* GdCu8Cd3Ge4AsTe4Se11 [Pm, #6]: r2SCAN+rVV10 (remark: the magnetic order is undecided) magnetization M 0.22 μB/atom